We ran PBEsol on SmTi2FeN (space group No. 123) (pressurized to 3 GPa) and found that its lattice constant a is 3.989 Å, its lattice constant c is 4.736 Å, its density is 6.962 g/cm³, its mean distance to the nearest neighbour is 2.234 Å and its mean distance from the Fe site to its 12 nearest neighbours is 3.004 Å. When Sn3O4 (space group No. 14) (uniaxially strained by -1.5% along [001]) is calculated with HSE06, the theoretical smallest direct gap is 2.767 eV. When Ca3SiO5 (space group No. 140) is calculated with MACE-MPA-0 (machine-learned potential), the lowest optical phonon at the zone centre (negative if imaginary) is -86.70 cm⁻¹. When Pd2Ge (space group P63/mmc) is calculated with r²SCAN, the volume is 15.0 Å³/atom. We ran HSE06+BSE on fcc Ar (space group No. 225) and found that its energy of the lowest bright exciton is 7.654 eV. We ran PET-MAD-S 1.6 (machine-learned potential) on SrZn2Sb2 (space group No. 164) (uniaxially strained by -1.2% along [1-100]) and found that its energy relative to the unstrained cell is 0.925 meV/atom and its uniaxial stress, positive in tension is -0.888 GPa. When ZnNbF6 (space group No. 225) ((001) biaxial strain, ε = -1%) is calculated with r²SCAN, the density is 3.610 g/cm³, the mean distance to the nearest neighbour is 1.974 Å, the shortest distance from Zn to its first shell of neighbours is 1.982 Å, the longest distance from Zn to its first shell of neighbours is 2.030 Å and the strain normal to the (001) plane is 0.403 %. When Bi3SbS3 (space group No. 11) ((100) biaxial strain, ε = +2%) is calculated with PET-MAD-S 1.6 (machine-learned potential), the volume is 31.7 Å³/atom. We ran MACE-MPA-0 (machine-learned potential) on BaSbAsO6 (space group No. 162) and found that its lowest optical phonon at the zone centre (negative if imaginary) is 56.98 cm⁻¹. When CsRb2CoO4 (space group I-4m2) is calculated with PBE0, the net moment is 0.50 μB/atom. We ran HSE06 on K2Ca2SbBi (space group No. 99) and found that its theoretical band gap is 1.74 eV. We ran r²SCAN on MnCuSi (space group Cm) and found that its volume is 12.3 Å³/atom. When SrGa2O4 (space group No. 62) (in the CaGa2O4 lattice) is calculated with PBEsol, the hole mass (harmonic mean over directions) is 1.279 m_e. We ran PET-MAD-S 1.6 (machine-learned potential) on Cd4Zn2Se5Te (space group No. 156) and found that its energy of formation is -0.72 eV/atom. We ran LDA on KCN (space group No. 59) and found that its bulk modulus is 22 GPa. When KCN (cubic, Fm-3m) is measured, the bulk modulus is 14.3 GPa (single crystal, 298 K, derived from single-crystal elastic constants). We ran HSE06+D3(BJ) on C20H12N4S4 (space group C2/c) (at 3 GPa) and found that its theoretical smallest direct gap is 1.797 eV.